Computed values

| crystal | space group | case | theory | remark | result |
|---|---|---|---|---|---|
| Lu2HfSnS6 | R3 | - | r2SCAN+rVV10 | - | E_form -1.75 eV per atom |
| Zr₆Ru₆OsAl(145̄0) | R3̄ | - | DFT-r2SCAN | - | electron work function 4.27 eV |
| Sn₃Nb₄O₁₆ | C2/m | - | DFT-HSE06 | - | total magnetic moment per atom 0.00 μB/atom |
| ZrTaIr₂SnSb(001) | P4̄m2 | - | DFT-r2SCAN | may be polar | surface formation energy 2.14 J m-2 |
| NiRh₈ | I4/mmm | - | DFT-r2SCAN | - | bulk modulus B0 273 GPa |
| KTa(PO₄)₂ | C2/m | - | DFT-r2SCAN | - | total magnetic moment per atom 0.00 μB/atom |
| LiTl3Ag2Mg2Hg2S10 | C222 | - | DFT-r2SCAN | - | calculated density 5.39 g/cm³; formation energy ΔEcp relative to the most competing phases 23 meV atom⁻¹; crystal binding energy relative to isolated atoms 2.98 eV per atom |
| CsZr2(AsO4)3 | R-3c | (01-12) surface | HSE06, as a correction to r2SCAN+rVV10 | - | HSE06 depth of the valence band maximum below the vacuum level 8.72 eV |
| Mg₁₄W₁₄N₂₈H | P6̄ | - | DFT-r2SCAN | - | total magnetic moment per atom 0.00 μB/atom |
| Hf₃O | R3̄c | - | DFT-r2SCAN | - | bulk modulus B0 158 GPa |
| SrCaPrSbO6 | P-1 | (001) surface | DFT-r2SCAN | - | surface formation energy 1.09 J m-2 |
| laitakarite (Bi₄Se₂S) | - | - | r2SCAN+D4 | - | average volume per atom 30.2 A^3/atom |